We ran r2SCAN meta-GGA on PtRh2Zr2Y [I4/mmm, no. 139] and found that its density of states within about 0.4 eV of the Fermi energy is 0.699 states/eV per atom and its maximum zone-centre phonon frequency ω_max of the modelled cell is 202.9 1/cm.
We ran r2SCAN meta-GGA on SnCo [Cmcm, no. 63] and found that its density of states within about 0.4 eV of the Fermi energy is 1.012 states/eV per atom and its maximum zone-centre phonon frequency ω_max of the modelled cell is 246.0 1/cm.
We ran r2SCAN meta-GGA on Au3PO4 [P-3m1] and found that its density of states within about 0.4 eV of the Fermi energy is 0.506 states/eV per atom.
We ran HSE12 on ordered CGe0.5Si4.5 [P3m1, no. 156] and found that its density of states within about 0.4 eV of the Fermi energy is 0.026 states/eV per atom.
When Mg2Rh2Ge [C2/m] is calculated with DFT-LDA, the density of states within about 0.4 eV of the Fermi energy is 0.422 states/eV per atom.
When ordered La2GaSi1.5Ge1.5 [C2, no. 5] is calculated with DFT (PBEsol), the density of states within about 0.4 eV of the Fermi energy is 0.430 states/eV per atom, the maximum zone-centre phonon frequency ω_max of the modelled cell is 413.1 1/cm and the ΔH_mix relative to La2GaSi3 (Imm2) and La2GaGe3 (Imm2) is 3.764 meV per atom.
We ran DFT (PBEsol) on AlNi4Ta2Ge5 [I4/mmm, no. 139] and found that its density of states within about 0.4 eV of the Fermi energy is 0.501 states/eV per atom and its maximum zone-centre phonon frequency ω_max of the modelled cell is 302.1 1/cm.
We ran HSE06 hybrid DFT on Ti2NbV2Fe [C2/m] and found that its density of states within about 0.4 eV of the Fermi energy is 0.559 states/eV per atom, its maximum zone-centre phonon frequency ω_max of the modelled cell is 390.0 1/cm and its ΔH_mix relative to Ti2V3Fe (R-3m) and Ti2Nb3Fe (R-3m) is 33.88 meV per atom.
When CdPd2Pt [Cmmm, no. 65] is calculated with WC, the density of states within about 0.4 eV of the Fermi energy is 0.848 states/eV per atom.
We ran optB86b-vdW+U on FeSr2BaO5 [Immm, no. 71] and found that its density of states within about 0.4 eV of the Fermi energy is 0.192 states/eV per atom, its spin polarization P close to the Fermi level is 95.43 % and its maximum local spin moment is 3.768 μ_B.
When BiIn2O2 [Fmmm, no. 69] is calculated with DFT (PBEsol), the density of states within about 0.4 eV of the Fermi energy is 0.317 states/eV per atom and the maximum zone-centre phonon frequency ω_max of the modelled cell is 586.6 1/cm.
When AlVTi2C2 [P3m1, no. 156] is calculated with DFT-LDA, the density of states within about 0.4 eV of the Fermi energy is 0.380 states/eV per atom.
We ran r2SCAN meta-GGA on Al3CuCoIr [P4mm, no. 99] and found that its density of states within about 0.4 eV of the Fermi energy is 0.210 states/eV per atom, its spin polarization P close to the Fermi level is 1.75 % and its maximum local spin moment is 0.754 μ_B.
We ran r2SCAN meta-GGA on PbTi10Si [C2/m, no. 12] and found that its density of states within about 0.4 eV of the Fermi energy is 1.137 states/eV per atom, its maximum zone-centre phonon frequency ω_max of the modelled cell is 291.1 1/cm and its ΔH_mix relative to Ti5Si (Cmmm) and Ti5Pb (Cmmm) is 25.42 meV per atom.
We ran DFT (PBEsol) on GeSn2 [P3m1, no. 156] (+4.5% uniaxial strain along [0001], other dimensions held) and found that its density of states within about 0.4 eV of the Fermi energy is 0.182 states/eV per atom, its strain energy Es is 15.40 meV per atom and its uniaxial stress (tension positive) is 3.355 GPa.
We ran LDA (VWN) on Zn4Pt4AgCuLa2 [P2/m, no. 10] and found that its density of states within about 0.4 eV of the Fermi energy is 0.445 states/eV per atom.